When La2CuSnO6 (P2_1/m) is calculated with DFT-r2SCAN, the magnetization M is 0.0 μB/atom.
We ran r²SCAN+U on MgNiW2O8 (P1) and found that its rigidity modulus is 65.8 GPa, its Young's modulus E is 169 GPa, its Poisson's ratio is 0.28, its mass per unit volume is 7.08 g/cm^3, its inverse volume compressibility is 126 GPa and its universal anisotropic index is 0.28.
We ran DFT-r2SCAN on CdNpVO6 (C2/c) and found that its absolute local spin moment on Np including SOC is 1.45 Bohr magnetons.
We ran DFT-r2SCAN on CuAg2Zn9 (P-1) and found that its mean Bader atomic volume of copper is 13.5 Å^3, its mean Bader atomic volume of silver is 18.5 Å^3 and its mean Bader atomic volume of zinc is 14.2 Å^3.
When Sc4BiSbTe2 (P2/m) is calculated with r²SCAN+rVV10, the mean imaginary dielectric constant ε₂ due to interband transitions at wavelengths of 800 to 2500 nm is 5.8.
We ran DFT-HSE06 on AlCr3O6 (P-3m1) and found that its size of the largest magnetic moment inside any chromium atomic sphere is 2.45 Bohr magnetons.
We ran r²SCAN+U+rVV10 shifted to the HSE06 gap on RbCdNiCl6 (C2) and found that its theoretical optical absorption onset relative to Eg is 0.00 eV, its direct optical absorption onset E_onset at 10 μm⁻¹ is 1.72 eV, its direct absorption coefficient at 589 nm is 14 per μm and its ideal solar cell efficiency η (thickness L = 0.5 μm, direct absorption) is 30.5 %.
We ran DFT-r2SCAN on Y3NiPdCuAl3 (P-6) and found that its average volume per atom is 19 Å^3/atom.